compound & symmetry & system & method & remark & result \\
\hline
bare W(110) & - & ordered monolayer of the phosphonic acid C10H6F17O3P (R-PO(OH)2 → RPO3* + H2, R = 1H,1H,2H,2H-perfluorodecyl), 2.83 molecules per nm², 1 per cell & optB88-vdW on rev-vdW-DF2 geometries & not checked against measurements; noisy by about 0.05 eV & work function of the surface without the monolayer 5.08 eV \\
amorphous In-Ga-Zn oxide (In:Ga:Zn = 1:1:4) & - & O atom (bonded to 1 In and 2 Zn at 1.86 to 1.97 Å), defect-free, quenched sample 1 & LAK on r²SCAN geometries & such values missed their lab check; a learned potential made the glass & ¹⁷O NMR quadrupolar coupling parameter C_Q 4.04 MHz \\
amorphous SiO$_{2}$ with 4.1 OH/nm² & - & reaction O-H* + Zr(NMe2)4 → O-Zr(NMe2)3* + HNMe2 (Zr(NMe2)4 = tetrakis(dimethylamido)zirconium) at a full inhibitor layer of (dimethylamino)trimethylsilane (bound by SiMe3(NMe2) + H* → SiC3H9* + C2H7N; 2.8 per nm²), 1.45 nm² surface unit cell & r²SCAN+rVV10 & one patch of a glass that a learned potential made; the slab has a lower form & net Bader charge of the reacting O atom at the TS -1.55 e; net Bader charge of the reacting H atom at the TS 0.61 e; net Bader charge of the reacting Zr atom at the TS 2.36 e; net Bader charge of the reacting N atom at the TS -1.25 e \\
orthorhombic LiSr$_{2}$Ge$_{3}$ & Fddd & crystal structure from r²SCAN, cell edges a, b, c in order of increasing length & PBEsol + Boltzmann transport with a constant relaxation time & the same calculation in r2SCAN missed its lab check on Hall coefficients for a constant mean free path; so anisotropic that a polycrystal's value can lie far from the mean & weak-field ordinary Hall coefficient at 295 K with the magnetic field along the a axis 62.1 ×10⁻¹⁰ m³/C; ordinary R$_{H}$ at 295 K (H ∥ b, low-field limit, negative if electron-like) 61.7 ×10⁻¹⁰ m³/C; low-field ordinary Hall coefficient R$_{H}$ at 295 K for B ∥ c -58.6 ×10⁻¹⁰ m³/C; ordinary Hall coefficient R$_{0}$ in the weak-field limit at 295 K, averaged over directions (negative for electron-like carriers) 21.7 ×10⁻¹⁰ m³/C \\